Task: estimate the PBE0@PBE result for the (100) surface of KLaPdO3 [C2/m] (13.0 Å film).
Answer: calculated minimum direct energy gap 3.128 eV